Simulation summary

GGA-PBEsol run on O-deficient orthorhombic Pca2_1 ZrO2 with uncompensated vacancies on 3.12% of the O sites, (001) film, 0% biaxial, Zr32O62 cell, coherent reversal (tetragonal pathway) (remark: not checked against measurements) finished: polarisation switching barrier = 46.6 meV per formula unit, E_reversed − E_initial (dopants fixed in place) = 0.2 meV per formula unit, half the switched polarization along c = 56.8 μC cm⁻²
r²SCAN run on amorphous In-Ga-Zn oxide (In:Ga:Zn = 2:1:3), In atom (bonded to 5 O; 2.33 Å from the defect) at an O vacancy (charge +2; the missing O was bonded to 2 In and 1 Zn; nearest metals Zn at 2.3 Å, In at 2.3 Å, In at 2.8 Å, In at 3.1 Å and In at 3.2 Å) (remark: such values missed their lab check, which had only other elements; a learned potential made the glass; the sign means little, as η is near 1) finished: indium-115 quadrupolar coupling C_Q = -196 MHz, EFG tensor asymmetry = 0.95
r²SCAN molecular dynamics run on tetragonal α-cristobalite SiO2(101) with single silanols (4.9 per square nanometre) and 2.5 added HF per square nanometre, one impact of a neutral 25 eV Ar atom, normal impact, in-plane distance from the aim point 1.30 Å for O (depth 1.1 Å) and 0.26 Å for Si (depth 2.1 Å), sample at 0 K, depths referenced to the topmost host atom, negative outward (remark: one trajectory, not a mean) finished: substrate kinetic energy Ek at 200.7 fs = 5.41 eV, substrate kinetic energy Ek at 241.2 fs = 6.15 eV
HSE run on gallium nitride, Fe–vacancy complex (FeGa–VN), lowest-energy structure taken separately for each charge (remark: its two charges lie on unlike sites or axes; not checked against measurements) finished: thermodynamic transition level ε(+1/0) relative to the valence band maximum at a hydrostatic volumetric strain of -1.5% = 1.473 eV, thermodynamic transition level ε(+1/0) relative to the valence band maximum at a hydrostatic volumetric strain of +1.5% = 1.516 eV, defect level E(+1/0) − Ev, (001) biaxial strain of -2% = 1.408 eV, defect level E(+1/0) − Ev, (001) biaxial strain of +2% = 1.433 eV, CTL (+1/0) from the valence band edge at -1% strain, [100] uniaxial loading, most favourable orientation = 1.450 eV, CTL (+1/0) from the valence band edge at +1% strain, [100] uniaxial loading, most favourable orientation = 1.473 eV
RPBE on rescaled r²SCAN geometries run on AlSc [Pm-3m], free-standing (111) slab, 3.02 nm thick,, 31 atomic layers, symmetric Al termination (remark: this method missed its lab check on elements' work functions) finished: workfunction ϕ = 4.39 eV
r²SCAN run on gallium arsenide, Sn–Zn complex (SnGa–ZnGa), charge state 0 finished: As Bader charge (one atom, 1.5 Å from the defect center) = -0.66 e, As Bader charge (mean of 2 atoms, 3.1 Å from defect centre) = -0.67 e, As Bader charge (mean of 2 atoms, 3.3 Å from defect centre) = -0.67 e, As Bader charge (one atom, 4.2 Å from the defect center) = -0.67 e, As Bader charge (one atom, 4.4 Å from the defect center) = -0.67 e, Ga Bader charge (mean of 2 atoms, 4.5 Å from defect centre) = 0.67 e
PBEsol (partly with r²SCAN force constants) + T-matrix and Boltzmann transport run on BN [F-43m], La on B's site, charge +2, no free-carrier scattering, 1e20 defects/cm³ (remark: the same calculation in r2SCAN missed its lab check on dopants that give free carriers; the defect's scattering is probably a little low; from a small supercell, whose images affect the defect strongly) finished: κph at T = 200 K = 318 W m⁻¹ K⁻¹, κph at T = 400 K = 242 W m⁻¹ K⁻¹, κph at T = 600 K = 215 W m⁻¹ K⁻¹
RPBE on rescaled rev-vdW-DF2 geometries run on substitutional Ge at the Ti site 0.6 Å below the Si/Ti-terminated C54-TiSi2(131) surface, lattice parameters a < b < c, Ge moves off the lattice site on relaxation (remark: the same calculation in rev-vdW-DF2 missed its lab check on pure metals) finished: energy to replace one titanium atom with germanium using the elemental solids as reservoirs = 2.58 eV, segregation energy E_seg with respect to the same type of site at a depth of 4.6 Å (negative if this site is favoured) = -1.26 eV
r²SCAN on r²SCAN+rVV10 geometries run on hydroxylated hexagonal La2O3(0001) surface at a coverage of 10.0 OH nm⁻², surface O atom (bonded to 2 H and 2 La; donating 2 H bonds to O; 0.2 Å above the adsorbate-free surface's top heavy atom) beside reacted SiH2I2 (split into H2ISi (on O) and I (on La)), surface coverage 0.83 nm⁻² (remark: one of several forms of this termination; the surface is metastable, as it has a lower form; other products may be lower; a little less sure, as it converged slowly) finished: Bader charge on O in the core-hole state, including the charge of the hole = -0.87 e
r²SCAN run on Cu_i near the SiO2/Si(001) interface in model 2, 2.7 Å into the Si from interface 1, bonded to 1 O + 6 Si at charge +1, bonded to 1 O + 1 Si at charge -1 (remark: one site in one model; shallow levels aren't counted; includes a wider rearrangement of the stack; its depth differs with its charge) finished: thermodynamically stable charge state with the Fermi level at the Si valence band maximum = 1 e, stable charge state at the Si CBM = -1 e
r²SCAN+rVV10 run on parallel bilayer GaS with AbbA BccB stacking, under a normal load of 8 GPa, stacking sequence read from the bottom, uppercase = anion (remark: not checked against measurements) finished: VBM energy at 0.10 of the way from Γ to K, with the vacuum level above the slab set to zero = -5.753 eV, share of the VBM partial charge density in layer 1 from the bottom = 50 %, share of the VBM partial charge density in layer 2 from the bottom = 50 %, M-valley conduction band edge Ec relative to the vacuum level on the upper side = -3.865 eV, CBM weight on layer 1 from the bottom = 43 %, CBM weight on layer 2 from the bottom = 57 %
HSE06 ΔSCF run on La-doped HfO2/SiO2/Si(001), Si atom (bonded to 1 F at 1.60 Å, 1 O at 1.64 Å and 2 Si at 2.33 Å; bonded to the added F; 0.6 Å into the Si from the Si/SiO2 interface at the channel's upper face) at a Si dangling bond (backed by two Si and one O) with added F (charge 0; 0.1 Å into the amorphous SiO2 from the Si/SiO2 interface at the channel's upper face) in a stack (remark: atoms' shifts narrowly missed their lab check; one small model of the interface; the frozen core made Si's shifts 12% too large in test molecules) finished: Si 2p binding energy minus its mean over interior atoms of the silicon without the defect = 1.98 eV